DFT results

With r2SCAN+rVV10, we obtain for Ge0.33S0.31Te0.29Se0.07 glass (remark: a learned potential made the glass) a mean Born charge (Ge) of 2.38 e, a mean Born charge (S) of -1.71 e, a mean Born charge (Se) of -1.48 e and a mean Born charge (Te) of -0.52 e.